## WTiN (I41md), (110) surface plane, film thickness 4.5 Å
rev-vdW-DF2 results
N(E) within ~0.2 eV of EF: 0.943 states/eV per atom

## Al3Co2Rh (P4/mmm), (110) surface plane, film thickness 6.1 Å
HSE results
N(E) within ~0.2 eV of EF: 0.197 states/eV per atom
electron spin polarization in an energy window around EF: 25.08 %

## Rh4Ni (I4/m), (100) surface, 8.8 Å film
HSEsol results
N(E) within ~0.2 eV of EF: 0.966 states/eV per atom

## ZnPtSr (P-62m), (10-10) surface plane, film thickness 18.8 Å
GGA-PBEsol results
N(E) within ~0.2 eV of EF: 0.287 states/eV per atom

## Mo2TaC (P63/mmc), (11-20) surface plane, film thickness 4.5 Å
optB88-vdW results
N(E) within ~0.2 eV of EF: 1.068 states/eV per atom

## PdPt3 (P63/mmc)
LDA results
N(E) within ~0.2 eV of EF: 1.904 states/eV per atom

## NiNb2 (I4/mcm), (101) surface plane, film thickness 11.4 Å
r²SCAN results
N(E) within ~0.2 eV of EF: 1.077 states/eV per atom

## AuAg (P-3m1)
PBEsol+D3(BJ) results
N(E) within ~0.2 eV of EF: 0.291 states/eV per atom
average Fermi velocity: 12.54 10⁵ m/s